Formula & Symmetry & Case & Method & Remark & Result \\
\hline
amorphous InZnO_x (In/Zn = 5/1) & - & O atom (bonded to 3 In; to 4 In without the defect; 2.97 Å from the defect) at interstitial H (charge -1; as a hydroxyl; nearest metals In at 2.7 Å, In at 2.7 Å, In at 2.9 Å, In at 3.3 Å and In at 3.3 Å) & LAK on r2SCAN geometries & such values missed their lab check; a learned potential made the glass; metals trap two of the electrons, and in HSE06 such forms are almost never as stable as charge +1; includes a lasting rearrangement of the glass & quadrupole coupling C_Q of ¹⁷O 2.09 MHz \\
Ga2O3 (amorphous) & - & O atom (bonded to 3 Ga; 2.85 Å from the defect) at interstitial H (charge -1; as H on metal; nearest metals Ga at 1.6 Å, Ga at 1.8 Å, Ga at 2.8 Å, Ga at 2.8 Å and Ga at 3.0 Å) & r²SCAN & such values missed their lab check; a learned potential made the glass; usually not the lowest form at this charge; includes a lasting rearrangement of the glass & quadrupole coupling C_Q of ¹⁷O 6.06 MHz; field-gradient asymmetry η 0.33 \\
rutile TiO2 & P42/mnm & Cr on Ti's site, net spin 1 μB at charge +1 and 2 μB at charge 0 & HSE06 & depends on the cell's size; such barriers missed their lab check, and real ones can be far lower & classical capture barrier from the configuration-coordinate curves (electron capture at charge +1) 0.60 eV; Marcus capture barrier (electron capture at charge +1) 0.61 eV \\
reaction Cu(dmap)2* → Cu(CH3N(CH2)CH2CH(CH3)O)(dmap)* + H* on Al/Cu-terminated θ-CuAl2(101) & - & dmap: 1-dimethylamino-2-propoxide & rev-vdW-DF2 & this method missed its lab check; a bond is so stretched that an adsorbate may be little more than its pieces; it probably has a faster way to split & activation barrier from the adsorbed reactant 2.02 eV \\
the aqueous cleavage of the Si-O bond of SiF3-OAl(OH)2(H2O) (a cluster model of a silicate of Al) by OH⁻ & - & 3 further explicit waters, etchant at 1 mol/L, associative path & r2SCAN-D4/SMD//B3LYP-D4 & this method missed its lab check; includes the metal's uptake of water; the metal may hold too few waters; forms with a further bridge, which can be much lower, were left out & Gibbs energy of the third intermediate relative to the separated reactants (adduct, 25 °C) -74.1 kJ/mol; Gibbs energy of the product complex relative to the separated reactants (25 °C) -66.0 kJ/mol \\
borophosphosilicate glass with three B and two P to 14 Si (modelled as Si28B6P4O75) & - & reaction P-O + H2S → P-SH + H-O of one molecule with one P-O bond, at one 1.56 Å bond picked as typical, with the attacked P bonded to 4 O, and the leaving O to 1 P and 1 Si at an angle of 134° to the bond & rev-vdW-DF2 on r2SCAN+rVV10 geometries & the same calculation in r2SCAN+rVV10 missed its lab check on reaction energies; the glass is a bond-switching model & reaction energy (from the free gas and the empty glass, negative if favourable) 0.73 eV \\
clean AlN(10-10) slab & - & Ge atom (in GeH3; bonded to 3 H, and to N of the surface) of reacted GeH4 (split into GeH3 (on N) and H (on Al)), coverage = 1.08/nm2 & HSE06 ΔSCF on r2SCAN+rVV10 geometries & not checked against measurements; a 3p hole stands in for the 3d one; other products may be lower & core-level Ge 3d5/2 binding-energy shift (relative to Ge bonded to 4 H in gaseous GeH4) -0.69 eV \\
As_2O≡Ga• centre near the interface of Al2O3 on cation-terminated In0.5Ga0.5As(001) & - & 0.5 Å into the In0.5Ga0.5As from interface 2, the lower cation-terminated (001) face of In0.5Ga0.5As against Al2O3, total charge 0, reaction: Ga-F + H2O → Ga-OH + HF & r²SCAN & one path at one site in one model; an end point may not be fully relaxed; more than one step, with one saddle converged; the path dips below its start; the path dips below its end; only H's modes are counted; not checked against measurements & zero-point correction to the forward barrier (with hydrogen) -0.049 eV; zero-point correction to the forward barrier (with deuterium) -0.035 eV; zero-point correction to the reverse barrier (with hydrogen) -0.030 eV; zero-point correction to the reverse barrier (with deuterium) -0.021 eV; zero-point correction to the reaction energy (with hydrogen) -0.019 eV; zero-point correction to the reaction energy (with deuterium) -0.014 eV \\
sapphire (Al2O3) & - & substitutional La on the Al site paired with substitutional Zr on the Al site (La(Al)–Zr(Al)), charge -1, spin 1, about C1 symmetry, nucleus: Zr with 6 O at 2.08 to 2.24 Å, part of the defect and with the most spin & r2SCAN on HSE06 geometries & - & net spin on the atom (in its Voronoi cell) 1.088 electrons \\
hydroxylated monoclinic ZrO2(001), with 7.5 bridging OH per nm² & - & band of the bend of OH bonded to two Zr (the 3rd highest in wavenumber of 4 such; 3 modes per cell) at the reacting site after the step O-H* + MoO2Cl2 → O-MoO2Cl* + HCl, 1.1 nm² cell & PBEsol & not checked against measurements; the product may have lower forms; rough, from few k-points & infrared intensity (per cell, summed over both in-plane directions) 630 km/mol \\
thermal Ru ALD (precursor: Ru(DMPD)2, reactant gas: O2, substrate: Ru(10-11)) & - & doses: 10 Pa for 2 s then 100 Pa for 10 s, with 5 s purges, dmpd: 2,4-dimethylpentadienyl & a mean-field microkinetic model on rev-vdW-DF2 (worse than guessing on published processes) & this model missed its lab check; the model has no sink for the precursor's carbon, so any that stays limits growth; saturation is unsure, as dense layers rebuild the surface; rests on which adsorbates are assumed to crowd each other; the precursor may go on decomposing, so the real window may end far lower; the film may be impure & lowest temperature of the ALD window (scanned from 50 to 400 °C) 175 °C \\
HfZrO4 & Pc & N on O's site, on the O site with 2 Hf + 1 Zr neighbours at a mean 2.11 Å, net spin 1 μB at charge 0 and 0 μB at charge -1, in a metastable form at charge -1 & HSE06 & one charge is never the lowest (negative U); such barriers missed their lab check, and real ones can be far lower & classical capture barrier from the configuration-coordinate curves (electron capture at charge 0) 1.04 eV; Marcus capture barrier (electron capture at charge 0) 0.93 eV \\